DFT results

We ran DFT-r2SCAN on Fe substituting for Ag (Fe_Ag) in Ag2CO3 (disilver carbonate) (P21/m, no. 11) (substituted fraction x = 1/12) (remark: doubtful: the moment doesn't fit the electron count, so bands are partly filled on this k-mesh) and found that its net spin moment of the cell is 3.527 μB and its largest spin moment on one atom is 3.384 μB.